Calculations on an ordered monolayer of the thiol C11H24S (R-SH → RS* + ½ H2, R = undecyl) on pristine RuAl(110) with rev-vdW-DF2 (remark: this kind of calculation missed its lab check; r2SCAN+rVV10's magnetism here may be an artefact) yield a grafting density giving the lowest per-molecule energy (of 3.19, 3.99 and 5.32) of 3.99 molecules/nm².

Calculations on an ordered monolayer of the phosphonic acid C6H2F5O3P (R-PO(OH)2 → RPO3H* + H*, R = pentafluorophenyl, H* on a surface anion) on bare AlN(10-10) with r2SCAN+rVV10 on rev-vdW-DF2 geometries (remark: this kind of calculation missed its lab check; at one density or more, protons moved, so the layer isn't quite the equation's product; at one density or more, the molecules pull a cation off the surface, and may etch it) yield a grafting density giving the lowest per-molecule energy (of 2.59, 3.24 and 4.32) of 3.24 molecules/nm².

With optB88-vdW on rev-vdW-DF2 geometries, we obtain for an ordered monolayer of the carboxylic acid C13H26O2 (R-COOH → RCOO* + ½ H2, R = dodecyl) on pristine (0001) facet of Ti (remark: this kind of calculation missed its lab check; r2SCAN+rVV10's magnetism here may be an artefact; at one density or more, a carboxylate has bent over, and binds through its carbon too; at one density or more, without spin, though the layer may be magnetic) a grafting density giving the lowest per-molecule energy (of 3.85, 4.49 and 5.39) of 4.49 molecules/nm².

Calculations on an ordered monolayer of the carboxylic acid C12H25NO2 (R-COOH → RCOO* + ½ H2, R = 11-aminoundecyl) on bare Rh(111) with BEEF-vdW on rev-vdW-DF2 geometries (remark: this kind of calculation missed its lab check) yield a grafting density giving the lowest per-molecule energy (of 4.02, 4.6 and 5.36) of 5.36 molecules/nm².

Calculations on an ordered monolayer of the silanetriol C4H12O3Si (O-H* + R-Si(OH)3 → O-Si(OH)2R* + H2O, R = butyl) on hydroxylated monoclinic HfO2(-111) with 2.3 terminal and 2.3 bridging OH per nm² with optB88-vdW on rev-vdW-DF2 geometries (remark: this kind of calculation missed its lab check; the silanes aren't cross-linked; at one density or more, protons moved, so the layer isn't quite the equation's product; at one density or more, includes a rearrangement of the surface) yield a packing density with the lower energy per molecule (2.29 vs. 4.58) of 2.29 molecules/nm².

With rev-vdW-DF2, we obtain for an ordered monolayer of the phosphonic acid C6H7O3P (R-PO(OH)2 → RPO3H* + ½ H2, R = phenyl) on pristine (110) facet of W (remark: this kind of calculation missed its lab check; at one density or more, a ring has leant over, and binds through its carbons; at one density or more, a proton has passed between the heads, so the equation gives their average form) a grafting density giving the lowest per-molecule energy (of 3.54, 4.04 and 4.72) of 4.04 molecules/nm².

Calculations on an ordered monolayer of C6H6O (R-OH → RO* + ½ H2, R = phenyl) on pristine (111) facet of Al with rev-vdW-DF2 (remark: this kind of calculation missed its lab check) yield a grafting density giving the lowest per-molecule energy (of 3.63, 4.15 and 4.84) of 4.84 molecules/nm².

With optB88-vdW on rev-vdW-DF2 geometries, we obtain for an ordered monolayer of the thiol C18H38S (R-SH → RS* + ½ H2, R = octadecyl) on pristine (111) facet of Ni (remark: this kind of calculation missed its lab check) a grafting density giving the lowest per-molecule energy (of 3.85, 4.81 and 5.5) of 5.50 molecules/nm².

Calculations on an ordered monolayer of the sulfonic acid C18H38O3S (R-SO3H → RSO3* + H*, R = octadecyl, H* on a surface anion) on bare tetragonal SrTiO3(001), TiO2-ended with rev-vdW-DF2 (remark: this kind of calculation missed its lab check) yield a grafting density giving the lowest per-molecule energy (of 2.2, 3.3 and 4.95) of 3.30 molecules/nm².

With rev-vdW-DF2, we obtain for an ordered monolayer of the carboxylic acid C7H5F9O2 (R-COOH → RCOO* + H*, R = 1H,1H,2H,2H-perfluorohexyl, H* on a surface anion) on pristine (110) surface of rutile TiO2 (remark: this kind of calculation missed its lab check; sensitive to the slab's thickness; at one density or more, protons moved, so the layer isn't quite the equation's product) a grafting density giving the lowest per-molecule energy (of 2.09, 2.61 and 3.49) of 2.09 molecules/nm².

With r2SCAN+rVV10 on rev-vdW-DF2 geometries, we obtain for an ordered monolayer of the sulfonic acid C12H26O3S (R-SO3H → RSO3* + H*, R = dodecyl, H* on a surface anion) on pristine RuO2(110) (remark: this kind of calculation missed its lab check; r2SCAN+rVV10's magnetism here may be an artefact; at one density or more, not every molecule is bonded to the surface; at one density or more, protons moved, so the layer isn't quite the equation's product; at one density or more, without spin, though the layer may be magnetic) a grafting density giving the lowest per-molecule energy (of 2.55, 3.4 and 5.1) of 2.55 molecules/nm².

Calculations on an ordered monolayer of C6H6O (R-OH → RO* + H*, R = phenyl, H* on a surface anion) on pristine m-ZrO2(001) with optB88-vdW on rev-vdW-DF2 geometries (remark: this kind of calculation missed its lab check) yield a packing density with the lower energy per molecule (2.48 vs. 3.73) of 2.48 molecules/nm².